Calculated properties

Calculations on the reaction Ru(EtCp)2 → C14H17Ru* + H* (by C-H scission, on the surface's metal atoms; Ru(EtCp)2 = bis(ethylcyclopentadienyl)ruthenium) at a full inhibitor layer of butanethiol (bound by BuSH → C4H9S* + ½ H2; 5.7 per nm²) on 0.25 ML O(hcp)/Ru(0001) in the (2×2) phase (surface cell area 1.76 nm², p = 10 Pa) with transition-state theory on rev-vdW-DF2//r2SCAN+rVV10 (remark: not checked against measurements; from a constrained structure, not a true saddle; with estimated vibrations) yield a log10 of the rate constant of the reaction from the adsorbed state in s⁻¹ (250 °C) of -43.3.
With transition-state theory on rev-vdW-DF2//r2SCAN+rVV10, we obtain for the reaction [C11H26NSi]* + HfCp(NMe2)3 → NMe2* + [C11H26NSi]Hf(C5H5)(NMe2)2* (HfCp(NMe2)3 = (cyclopentadienyl)tris(dimethylamido)hafnium) at a full inhibitor layer of (dimethylamino)dimethyl(octyl)silane (bound by SiMe2(nOct)(NMe2) → SiC11H26N* + CH3*; 1.3 per nm²) on clean (110) facet of W (surface cell area 1.48 nm², p = 10 Pa) (remark: not checked against measurements; from a constrained structure, not a true saddle; with estimated vibrations) a log10 of the rate constant of the reaction from the adsorbed state in s⁻¹ (250 °C) of -34.2.
With transition-state theory on optB88-vdW//r2SCAN+rVV10, we obtain for the reaction [C4H9S]* + Ru(EtCp)(NC4H4) → EtCp* + [C4H9S]Ru(NC4H4) (Ru(EtCp)(NC4H4) = (ethylcyclopentadienyl)(pyrrolyl)ruthenium) at a full inhibitor layer of butanethiol (bound by BuSH → C4H9S* + ½ H2; 5.6 per nm²), less one molecule per cell, on bare TiN(100) (1.78 nm² cell, gas at 10 Pa) (remark: not checked against measurements; from a constrained structure, not a true saddle; its electronic state is in doubt; the reference layer relaxed to a lower form; with estimated vibrations) a log10 of the rate constant of the reaction from the adsorbed state in s⁻¹ (250 °C) of -29.7.
With transition-state theory on ωB97M-V//r2SCAN+rVV10, we obtain for the reaction Mo(CO)6 → Mo(CO)5* + CO at a full inhibitor layer of octylphosphonic acid (bound by OctPO3H2 + NH2* → PC8H18O3* + NH3; 4.3 per nm²) on amorphous Si3N4 with 4.3 NH2 and 4.3 NH per 100 Å² of surface (surface cell area 1.16 nm², p = 10 Pa) (remark: not checked against measurements; from a constrained structure, not a true saddle; its edge-sharing tetrahedra may be unusually reactive; one patch of a glass that a learned potential made; other bonds change too; the slab has a lower form; with estimated vibrations) a log10 of the rate constant of the reaction from the adsorbed state in s⁻¹ (250 °C) of -67.4.
Calculations on the reaction MoO2Cl2 → MoO2Cl* + Cl* at a full inhibitor layer of iodoethane (bound by EtI → C2H5* + I*; 2.6 per nm²) on clean (110) facet of Mo (surface cell area 1.54 nm², p = 10 Pa) with transition-state theory on rev-vdW-DF2//r2SCAN+rVV10 (remark: not checked against measurements; a higher saddle may lie on the way; from a constrained structure, not a true saddle; the inhibitors move aside, over an unknown barrier; with estimated vibrations) yield a log10 of the rate constant of the reaction from the adsorbed state in s⁻¹ (400 °C) of 12.6, a log10 of the reverse rate constant in s⁻¹ (400 °C) of 8.6 and a log10 of the reaction probability per collision (400 °C) of 0.0.
Calculations on the reaction Si-H* + Ru(dmpd)2 → Si-Ru(dmpd)* + Hdmpd (with further changes of bonds; Ru(dmpd)2 = bis(2,4-dimethylpentadienyl)ruthenium) on H-passivated Si(100)-2×1 with each dimer atom bonded to one H (surface cell area 1.18 nm², p = 10 Pa) with transition-state theory on optB88-vdW//r2SCAN+rVV10 (remark: r2SCAN+rVV10 missed its lab check on sticking probabilities; a lower path may exist; crowded by its periodic images; the saddle may be that of another motion) yield a log10 of the rate constant of the reaction from the adsorbed state in s⁻¹ (250 °C) of 2.2, a log10 of the reverse rate constant in s⁻¹ (250 °C) of 3.7 and a log10 of the reaction probability per collision (250 °C) of -8.5.
Calculations on the reaction [C6H5N]H* + Hf(NMe2)4 → [C6H5N]Hf(NMe2)3* + HNMe2 (Hf(NMe2)4 = tetrakis(dimethylamido)hafnium) at a full inhibitor layer of aniline (bound by aniline → C6H6N* + H*; 1.4 per nm²) on dehydrated amorphous SiO2 with 1.4 free OH groups per nm² and strained, exposed Si atoms (surface cell area 1.45 nm², p = 10 Pa) with transition-state theory on rev-vdW-DF2//r2SCAN+rVV10 (remark: not checked against measurements; a higher saddle may lie on the way; an unconfirmed saddle; one patch of a glass that a learned potential made; the slab has a lower form; with estimated vibrations) yield a log10 of the rate constant of the reaction from the adsorbed state in s⁻¹ (250 °C) of -1.1.
With transition-state theory on ωB97M-V//r2SCAN+rVV10, we obtain for the reaction O-H* + Ru(EtCp)(dmpd) → O-Ru(dmpd)* + EtCpH (Ru(EtCp)(dmpd) = (2,4-dimethylpentadienyl)(ethylcyclopentadienyl)ruthenium) on amorphous Ta2O5 with 4.7 OH per nm² (1.27 nm² cell, gas at 10 Pa) (remark: r2SCAN+rVV10 missed its lab check on sticking probabilities; one patch of a glass that a learned potential made; the saddle may be that of another motion; the slab has a lower form) a log10 of the rate constant of the reaction from the adsorbed state in s⁻¹ (250 °C) of -3.9.
With transition-state theory on optB88-vdW//r2SCAN+rVV10, we obtain for the reaction [C6H4FN]H* + Hf(NMe2)4 → [C6H4FN]Hf(NMe2)3* + HNMe2 (Hf(NMe2)4 = tetrakis(dimethylamido)hafnium) at a full inhibitor layer of FC6H4NH2 (bound by FC6H4NH2 + OH* → C6H5NF* + H2O; 3.3 per nm²), less one molecule per cell, on a-HfO2 with a surface OH coverage of 6.7 per nm² (surface cell area 1.19 nm², p = 10 Pa) (remark: not checked against measurements; one patch of a glass that a learned potential made; with estimated vibrations) a log10 of the rate constant of the reaction from the adsorbed state in s⁻¹ (250 °C) of 0.6.
With transition-state theory on optB88-vdW//r2SCAN+rVV10, we obtain for the reaction SiH3(NSi2H6) → SiH3* + NSi2H6* at a full inhibitor layer of butanethiol (bound by BuSH → C4H9S* + ½ H2; 6.1 per nm²), less one molecule per cell, on bare Cu(111) (1.48 nm² cell, gas at 10 Pa) (remark: not checked against measurements; from a constrained structure, not a true saddle; the inhibitors move aside, over an unknown barrier; with estimated vibrations) a log10 of the rate constant of the reaction from the adsorbed state in s⁻¹ (250 °C) of -16.5.
Calculations on the reaction Mo(cht)(CO)2* + H2 → MoH(cht)(CO)2* + H* (with that H on an atom that held the fragment) on amorphous MoO3 with 4.1 OH per nm² (a model of molybdenum's native oxide), carrying the product of Mo(cht)(CO)3 → Mo(cht)(CO)2* + CO (1.46 nm² cell, gas at 10 Pa) with transition-state theory on HSE06-D3(BJ)//r2SCAN+rVV10 (remark: not checked against measurements; a higher saddle may lie on the way; a lower path may exist; a spin crossing wasn't calculated; one patch of a glass that a learned potential made; the adsorbed and transition states count from slightly different forms of the surface; the precursor's own reaction is doubtful; the reference surface relaxed to a lower form; the surface rearranged as it relaxed; with estimated vibrations) yield a log10 of the rate constant of the reaction from the adsorbed state in s⁻¹ (250 °C) of -5.4.
Calculations on the reaction Ru(EtCp)2 → Ru(EtCp)* + EtCp* (Ru(EtCp)2 = bis(ethylcyclopentadienyl)ruthenium) at a full inhibitor layer of (dimethylamino)trimethylsilane (bound by SiMe3(NMe2) + H* → SiC3H9* + C2H7N; 2.8 per nm²) on hydroxylated wurtzite ZnO(0001), with 5.6 bridging OH per nm² (1.44 nm² cell, gas at 10 Pa) with transition-state theory on optB88-vdW//r2SCAN+rVV10 (remark: not checked against measurements; from a constrained structure, not a true saddle; other bonds change too; the polar slab has an unscreened field; with estimated vibrations) yield a log10 of the rate constant of the reaction from the adsorbed state in s⁻¹ (250 °C) of -42.4.